Crystal & Symmetry & Functional & Density of states effective mass for electrons [m₀] & Effective density of states for electrons at room temperature [per cm³] & Energy of the next conduction band above the lowest one [eV] & Valence-band hole effective mass [m₀] & Valence band DOS mass [m₀] & 300 K effective density of valence-band states NV [per cm³] \\
\hline
C11H16Cl2N2O2Zn & P-1 & r2SCAN+rVV10 & 11 & 9.1e+20 & 0.00 & 6.6 & 6.8 & 4.4e+20 \\